r²SCAN-D4//ωB97X-D3(BJ) run on gas-phase ion-pair formation e⁻ + SiF2(NMe2) → SiF2⁻ + NMe2⁺ (rearranged) + e⁻ (remark: not checked against measurements) finished: thermodynamic energy threshold E_thr at 0 K = 7.66 eV
B2GP-PLYP-D3(BJ)//ωB97X-D3(BJ) run on gas-phase dissociative electron attachment e⁻ + CoCp(PF3) → CoCp + PF3⁻ (remark: not checked against measurements) finished: thermodynamic energy threshold E_thr at 0 K = 2.36 eV
CCSD(T)//ωB97X-D3(BJ) run on F⁻ + NbF₃(NCO)⁺ ion-pair channel of gas-phase NbF₄(NCO) under electron impact (remark: not checked against measurements) finished: thermodynamic energy threshold E_thr at 0 K = 9.57 eV
ωB97M-V//ωB97X-D3(BJ) run on the gas-phase ion-pair formation e⁻ + Fe(acac)3 → Fe(acac)2⁺ + acac⁻ + e⁻, acac: acetylacetonato (remark: not checked against measurements) finished: thermodynamic energy threshold E_thr at 0 K = 6.22 eV